## V3CoNi3Si5 [R3m]
MACE-MPA-0 (machine-learned potential) results
bulk modulus B: 139 GPa

## EuPtAs2 [Cmcm]
PET-OMat-S (machine-learned potential) results
bulk modulus B: 82 GPa

## LiRhSe2 [P-3m1], at 4 GPa
PET-OMat-S (machine-learned potential) results
bulk modulus B: 82 GPa

## Fe4Ni5 [I4/mmm]
MEAM (force field) results
remark: doubtful: the cell is unstable against strain in DFT
bulk modulus B: 177 GPa

## CdZn6Te7 [R3m]
MACE-MPA-0 (machine-learned potential) results
bulk modulus B: 44 GPa

## SrCa3Cu4 [P3m1]
PET-OMat-S (machine-learned potential) results
bulk modulus B: 30 GPa

## PtCuGaMg [F-43m]
GGA-PBEsol results
bulk modulus B: 134 GPa

## Cd3Be2S5 [Imm2]
r²SCAN results
bulk modulus B: 72 GPa